DFT results

1. cubic ordered CdSe₀.₂₅S₀.₇₅ in P4̄3m: Stillinger-Weber (force field) excess enthalpy over a mechanical mixture of F4̄3m CdS and F4̄3m CdSe 4.061 meV per atom
2. tetragonal ordered CdSe₀.₅S₀.₅ in P4̄m2: revPBE excess enthalpy over a mechanical mixture of F4̄3m CdS and F4̄3m CdSe 6.179 meV per atom